Within r2SCAN, cubic BAs (F-43m) is found to have a ΔHf of -0.10 eV per atom.
Within r2SCAN+U, monoclinic MgNiP2O7 (Cc) is found to have a ΔHf of -2.46 eV per atom.
tetragonal W5NiIr4 (P4/m) was studied in r2SCAN, where its ΔHf equals -0.21 eV per atom.
Nb3TeIBr3Cl3 (P3m1) was studied in r2SCAN+rVV10, where its ΔHf equals -1.23 eV per atom.
Within r2SCAN, Sr4Zn4Sn19 (I-43m) is found to have a ΔHf of -0.22 eV per atom.
tetragonal Ta2Fe4GaAl (P4/mmm) was studied in PBEsol, where its ΔHf equals -0.42 eV per atom.
TiTa3W9Ru2 (I4mm) was studied in r2SCAN, where its ΔHf equals -0.22 eV per atom.
trigonal V2PdAu2N (P-3m1) was studied in r2SCAN, where its ΔHf equals -0.55 eV per atom.
Within r2SCAN, trigonal MnTa2Si4N9 (P3m1) is found to have a ΔHf of -1.10 eV per atom.
cubic perovskite BaMoO3 was studied in r2SCAN, where its ΔHf equals -2.64 eV per atom. Experiment gives it a formation enthalpy of -1234 kJ/mol.
Within r2SCAN, Hg3V2O6 (P-1) is found to have a ΔHf of -1.69 eV per atom.
tetragonal Hf4MoN2 (I4/mmm) was studied in PBEsol, where its ΔHf equals -1.13 eV per atom.
monoclinic ReMn2CuSi5 (Cm) (ISPIN = 1) was studied in r2SCAN, where its ΔHf equals -0.23 eV per atom.
BiScO3 (R3c) was studied in r2SCAN, where its ΔHf equals -2.54 eV per atom.
Within r2SCAN, Ca7Si3O (Cmcm) is found to have a ΔHf of -0.92 eV per atom.
Within r2SCAN, tetragonal Pb5MnTi4O15 (P4) is found to have a ΔHf of -2.36 eV per atom.